Simulation summary

r2SCAN with HSE06 band edges run on tetragonal BaTiO3 (space group P4mm), Ir on Ba's site (remark: the perfect host is probably unstable at 0 K; spin-orbit coupling matters here, and is left out; less sure for a partly filled d or f shell; a charge may not be stable; the host's gap is unsure) finished: (0/+) level relative to the valence band maximum = 2.32 eV, (0/+) level's depth below the conduction band minimum = 0.99 eV, (−/0) level relative to the valence band maximum = 2.50 eV, (−/0) level's depth below the conduction band minimum = 0.81 eV
r2SCAN+rVV10 with HSE06 band edges run on Mg3CdTe4 (space group P-43m), P on Cd's site, an ordered alloy (remark: spin-orbit coupling matters here, and is left out; a charge may not be stable; the host's gap may be too narrow) finished: (+/2+) level relative to the valence band maximum = 0.19 eV, (+/2+) level's depth below the conduction band minimum = 2.56 eV, (0/+) level relative to the valence band maximum = 1.52 eV, (0/+) level's depth below the conduction band minimum = 1.24 eV, (−/0) level relative to the valence band maximum = 1.56 eV, (−/0) level's depth below the conduction band minimum = 1.19 eV
r2SCAN+rVV10 with HSE06 band edges run on Al4Sb3As (space group P-43m), Ir on Al's site, an ordered alloy (remark: spin-orbit coupling matters here, and is left out; less sure for a partly filled d or f shell; a charge may not be stable; a lower state may be missing) finished: (+/2+) level relative to the valence band maximum = 0.12 eV, (+/2+) level's depth below the conduction band minimum = 1.30 eV
HSE06 run on trigonal YOF, point defect Rh_{Y} (remark: less sure for a partly filled d or f shell; the host's gap may be too narrow) finished: (2−/−) level relative to the valence band maximum = 3.74 eV, (2−/−) level's depth below the conduction band minimum = 2.90 eV
DD-RSH-CAM run on As2Se3 (space group C2/m), Re on As's site, on the 4i site with 6 Se neighbours at a mean 2.68 Å (remark: spin-orbit coupling matters here, and is left out; less sure for a partly filled d or f shell; a charge may not be stable; this method missed its lab check) finished: (0/+) level relative to the valence band maximum = 0.83 eV, (0/+) level's depth below the conduction band minimum = 0.10 eV, (−/0) level relative to the valence band maximum = 0.90 eV, (−/0) level's depth below the conduction band minimum = 0.03 eV, (2−/−) level relative to the valence band maximum = 0.93 eV, (2−/−) level's depth below the conduction band minimum = 0.01 eV
r²SCAN run on Ge, point defect Se_{Ge}, ground-state configuration in each charge state (remark: one charge would lose its carrier to a band) finished: (+/2+) level relative to the valence band maximum = -0.01 eV, d(E_T − E_V)/dp, +2/+1 level = 8 meV/GPa, pressure coefficient of the depth of the (+2/+1) charge transition level below the conduction band edge = 38 meV/GPa; vs expt.: Ge (Fd-3m): defect level above the valence band 0.22 eV (single crystal, for Se, Se+ level, double donor, Hall effect)
HSE06 run on B-Nb2O5 (space group C2/c), point defect Pt_{Nb} (remark: spin-orbit coupling matters here, and is left out; less sure for a partly filled d or f shell; a charge may not be stable; the host's gap is unsure) finished: (+/2+) level relative to the valence band maximum = 0.88 eV, (+/2+) level's depth below the conduction band minimum = 3.21 eV, (0/+) level relative to the valence band maximum = 0.88 eV, (0/+) level's depth below the conduction band minimum = 3.20 eV
HISS run on BN (space group F-43m), point defect Si_{B}, spin magnetic moments of 0 and 1 μB in charge states +1 and 0, respectively (remark: one charge is never the lowest (negative U); this method missed its lab check) finished: (0/+) level relative to the valence band maximum = 6.58 eV, (0/+) level's depth below the conduction band minimum = 0.07 eV; vs expt.: BN (cubic, F-43m): defect level below the conduction band 0.24 eV (for Si, donor, activation energy); BN (zincblende, F-43m): defect level below the conduction band 0.24 eV (for Si, donor)
dielectric-dependent range-separated hybrid r2SCAN run on Ti_S defect in a free-standing 1T-HfS2 monolayer (remark: the same atoms are lower as another defect; such values missed their lab check) finished: (0/+) level relative to the valence band maximum = 2.31 eV, (0/+) level's depth below the conduction band minimum = 0.74 eV, absolute (+1/0) transition level (vacuum level = 0) = -5.18 eV, (−/0) level relative to the valence band maximum = 2.71 eV, (−/0) level's depth below the conduction band minimum = 0.34 eV, absolute (0/-1) transition level (vacuum level = 0) = -4.78 eV
DD-r2SCAN run on theta-Al2O3, point defect Hf_{Al}, at the Al site with 6 O neighbors (average distance 1.93 Å), spin moment 1 μB in the 0 charge state and 0 μB in the -1 charge state finished: (−/0) level relative to the valence band maximum = 7.21 eV, (−/0) level's depth below the conduction band minimum = 1.44 eV
r2SCAN+rVV10 on r2SCAN geometries run on single added Ir atom in borophosphosilicate glass of composition B:P:Si = 3:2:14, energetically preferred site of each cell, arithmetic mean over cells (remark: not checked against measurements; the glass is a bond-switching model; inside a band) finished: (2+/3+) level relative to the valence band maximum = -0.34 eV
DD-RSH-CAM run on ordered Mg0.125Zn0.875Se (space group F-43m), point defect N_{Se}, ordered alloy, 16e site, 3 Zn + 1 Mg neighbours at a mean 2.47 Å (remark: a lower state may be missing; a charge may not be stable; this method missed its lab check) finished: (0/+) level relative to the valence band maximum = 0.22 eV, (0/+) level's depth below the conduction band minimum = 2.98 eV, (−/0) level relative to the valence band maximum = 0.40 eV, (−/0) level's depth below the conduction band minimum = 2.80 eV
HSE06 run on two neighbouring S vacancies on opposite sides of a free-standing puckered SnS monolayer (remark: an unsure charge correction; a charge is only barely stable; such values missed their lab check) finished: (2−/−) level relative to the valence band maximum = 1.78 eV, (2−/−) level's depth below the conduction band minimum = 0.45 eV, absolute (-1/-2) transition level (vacuum level = 0) = -3.43 eV
r²SCAN run on extra Sr atom in OSG (SiCOH) with a CH3:Si ratio of 1:3, energetically preferred site of each cell, arithmetic mean over cells (remark: not checked against measurements; the glass is a bond-switching model) finished: (0/2+) level relative to the valence band maximum = 3.84 eV
HSE06 on r2SCAN geometries run on interstitial Ti in a-SiOₓ with stoichiometry parameter x = 1.5, energetically preferred site of each cell, arithmetic mean over cells (remark: not checked against measurements; the glass is a bond-switching model; inside a band) finished: (2+/3+) level relative to the valence band maximum = -1.01 eV
HISS run on 4H-SiC, (v_{Si}–F_{i}) defect complex, at a cubic (k) Si lattice site, total spin moment 1 μB in the -2 charge state and 0 μB in the -3 charge state (remark: this method missed its lab check) finished: (3−/2−) level relative to the valence band maximum = 3.31 eV, (3−/2−) level's depth below the conduction band minimum = 0.37 eV
G₀W₀@r2SCAN + r2SCAN+rVV10 relaxation energies run on stibnite Sb2S3 (space group Pnma), point defect Sn_{Sb}, at the 4c position, 5 × S at ⟨d⟩ = 2.70 Å (remark: not converged with the cell's size; not checked against measurements) finished: (−/+) level relative to the valence band maximum = 0.64 eV
HSE06 run on HfSiO4 (space group I41/amd), Rh on Si's site (remark: less sure for a partly filled d or f shell; the host's gap may be too narrow) finished: (2−/−) level relative to the valence band maximum = 4.32 eV, (2−/−) level's depth below the conduction band minimum = 2.92 eV
HISS run on bixbyite In2O3 (space group Ia-3), Zn on In's site next to interstitial H, on the In site with 6 O neighbours at a mean 2.19 Å, net spin 1 μB at charge +1 and 0 μB at charge 0, in a metastable form at charge +1 (remark: the host itself traps this carrier about as well; this method missed its lab check) finished: (0/+) level relative to the valence band maximum = 0.78 eV, (0/+) level's depth below the conduction band minimum = 2.76 eV
r²SCAN run on zinc-blende GaAs (space group F-43m), Zn on Ga's site next to a vacancy of Ga, net spin 1 μB at charge -1 and 0 μB at charge -2 (remark: the same atoms are lower as another defect; the spin is unsure; the pair isn't bound at some charges; this method missed its lab check) finished: (2−/−) level relative to the valence band maximum = 0.29 eV, (2−/−) level's depth below the conduction band minimum = 0.66 eV
HSE06 run on wurtzite GaN (space group P63mc), Si on Ga's site next to interstitial H, net spin 1 μB at charge +1 and 0 μB at charge 0 (remark: one charge is never the lowest (negative U); the pair isn't bound at some charges) finished: (0/+) level relative to the valence band maximum = 1.31 eV, (0/+) level's depth below the conduction band minimum = 1.90 eV
r2SCAN+rVV10 run on Nb on Zr's site in free-standing monolayer 1T-ZrSe2 (remark: depends on the cell's size; such values missed their lab check) finished: (−/0) level relative to the valence band maximum = 0.76 eV, (−/0) level's depth below the conduction band minimum = 0.08 eV, absolute (0/-1) transition level (vacuum level = 0) = -5.23 eV
HSE06 run on molybdenite (MoS2) (space group P63/mmc), point defect Mg_{Mo} finished: (−/0) level relative to the valence band maximum = 0.18 eV
r²SCAN run on quartz (SiO2) (space group P3221), (C_{O}–Cu_{i}) defect complex, M_tot = 1 μ_B at q = 0, M_tot = 0 μ_B at q = -1, metastable state at q = -1 (remark: this method missed its lab check) finished: (−/0) level relative to the valence band maximum = 4.74 eV, (−/0) level's depth below the conduction band minimum = 1.86 eV